Computed values

[DFT-r2SCAN] BaPd2SnSb in P4/nmm: Sn 5p electron count per atom (filled states) = 2.9, band center ε_5p − EF of occupied Sn states = -2.64 eV, Sb 5s electron count per atom (filled states) = 1.7, band center ε_5s − EF of occupied Sb states = -9.59 eV, Sb 5p electron count per atom (filled states) = 3.8, band center ε_5p − EF of occupied Sb states = -2.96 eV
[DFT-r2SCAN] Sc4Rh2CuZn in R-3m: Sc 3d electron count per atom (filled states) = 1.9, band center ε_3d − EF of occupied Sc states = -2.14 eV, Rh 4d electron count per atom (filled states) = 8.5, band center ε_4d − EF of occupied Rh states = -2.74 eV, Cu 3d electron count per atom (filled states) = 9.7, band center ε_3d − EF of occupied Cu states = -3.40 eV
[DFT-r2SCAN] Ba3Pd3Au in C2/m: Ba 5p electron count per atom (filled states) = 6.0, band center ε_5p − EF of occupied Ba states = -13.75 eV, Pd 4d electron count per atom (filled states) = 9.7, band center ε_4d − EF of occupied Pd states = -2.32 eV, Au 5d electron count per atom (filled states) = 9.8, band center ε_5d − EF of occupied Au states = -4.53 eV
[DFT-r2SCAN] TiFe2Ir in P4/mmm: Ti 3d electron count per atom (filled states) = 2.9, band center ε_3d − EF of occupied Ti states = -2.76 eV, Fe 3d electron count per atom (filled states) = 6.7, band center ε_3d − EF of occupied Fe states = -2.81 eV, Ir 5d electron count per atom (filled states) = 8.1, band center ε_5d − EF of occupied Ir states = -3.52 eV
[DFT-r2SCAN] MnCoNiAl in F-43m: Mn 3d electron count per atom (filled states) = 5.7, band center ε_3d − EF of occupied Mn states = -2.51 eV, Co 3d electron count per atom (filled states) = 7.9, band center ε_3d − EF of occupied Co states = -2.03 eV, Ni 3d electron count per atom (filled states) = 8.8, band center ε_3d − EF of occupied Ni states = -2.49 eV
[r²SCAN+U] AgCuNi2F8 in Cmmm: Ag 4d electron count per atom (filled states) = 9.3, centroid of the occupied Ag 4d PDOS (E_VBM = 0) = -2.64 eV, Cu 3d electron count per atom (filled states) = 9.1, centroid of the occupied Cu 3d PDOS (E_VBM = 0) = -3.34 eV, Ni 3d electron count per atom (filled states) = 8.1, centroid of the occupied Ni 3d PDOS (E_VBM = 0) = -2.51 eV
[DFT-r2SCAN] LaPdAs2 in Cmcm: La 5d electron count per atom (filled states) = 2.0, La 4f electron count per atom (filled states) = 0.2, band center ε_4f − EF of occupied La states = -1.70 eV, Pd 4d electron count per atom (filled states) = 9.2, band center ε_4d − EF of occupied Pd states = -3.80 eV, As 4s electron count per atom (filled states) = 1.6
[r²SCAN+U] BaFePuO6 in P-31c: Ba 5p electron count per atom (filled states) = 5.9, centroid of the occupied Ba 5p PDOS (E_VBM = 0) = -10.50 eV, Fe 3d electron count per atom (filled states) = 5.6, centroid of the occupied Fe 3d PDOS (E_VBM = 0) = -5.61 eV, Pu 6d electron count per atom (filled states) = 1.6, centroid of the occupied Pu 6d PDOS (E_VBM = 0) = -3.72 eV
[DFT-r2SCAN] Ca9Ga10Nb2Si6O42 in P1: Ga 4s electron count per atom (filled states) = 0.5, centroid of the occupied Ga 4s PDOS (E_VBM = 0) = -5.53 eV, Ga 4p electron count per atom (filled states) = 0.8, centroid of the occupied Ga 4p PDOS (E_VBM = 0) = -3.40 eV, Nb 4d electron count per atom (filled states) = 2.5, centroid of the occupied Nb 4d PDOS (E_VBM = 0) = -3.41 eV
[DFT-r2SCAN] BaCaAu2In in I-4m2: In 5p electron count per atom (filled states) = 2.8, band center ε_5p − EF of occupied In states = -2.10 eV
[r²SCAN+rVV10] C10H12N2O4S in P-1: C 2p electron count per atom (filled states) = 2.5, centroid of the occupied C 2p PDOS (E_VBM = 0) = -5.80 eV, H 1s electron count per atom (filled states) = 0.6, centroid of the occupied H 1s PDOS (E_VBM = 0) = -6.05 eV, O 2p electron count per atom (filled states) = 4.4, centroid of the occupied O 2p PDOS (E_VBM = 0) = -4.56 eV
[DFT-r2SCAN] Zr2NiP2 in P6_3/mmc: Zr 4d electron count per atom (filled states) = 3.2, band center ε_4d − EF of occupied Zr states = -3.25 eV, Ni 3d electron count per atom (filled states) = 8.9, band center ε_3d − EF of occupied Ni states = -2.65 eV, P 3p electron count per atom (filled states) = 3.8, band center ε_3p − EF of occupied P states = -4.56 eV
[r²SCAN+rVV10] KCaCuCl4 in P2_1/m: K 3p electron count per atom (filled states) = 6.0, centroid of the occupied K 3p PDOS (E_VBM = 0) = -13.68 eV, Cu 3d electron count per atom (filled states) = 9.8, centroid of the occupied Cu 3d PDOS (E_VBM = 0) = -0.67 eV, Cl 3p electron count per atom (filled states) = 5.7, centroid of the occupied Cl 3p PDOS (E_VBM = 0) = -3.86 eV
[DFT-r2SCAN] Hf2Ni2Pd2InAl in P-4m2: Hf 5d electron count per atom (filled states) = 3.0, band center ε_5d − EF of occupied Hf states = -2.96 eV, Ni 3d electron count per atom (filled states) = 8.9, band center ε_3d − EF of occupied Ni states = -1.94 eV, Pd 4d electron count per atom (filled states) = 9.2, band center ε_4d − EF of occupied Pd states = -4.09 eV
[DFT-r2SCAN] Pd5PbSi in P4/mmm: Si 3p electron count per atom (filled states) = 2.7, band center ε_3p − EF of occupied Si states = -4.21 eV
[DFT-r2SCAN] La2Ir4Ge3Sb in P-4m2: Ge 4s electron count per atom (filled states) = 1.4, band center ε_4s − EF of occupied Ge states = -9.39 eV, Ge 4p electron count per atom (filled states) = 2.8, band center ε_4p − EF of occupied Ge states = -3.97 eV, Sb 5s electron count per atom (filled states) = 1.4, band center ε_5s − EF of occupied Sb states = -10.58 eV